DFT results

Task: estimate the r²SCAN result for SrMg$_{2}$PtIn (I4mm).
Answer: mean Bader basin volume (Sr) 20.3 Å³, mean Bader basin volume (Mg) 8.4 Å³, mean Bader basin volume (Pt) 43.4 Å³ and mean Bader basin volume (In) 43.2 Å³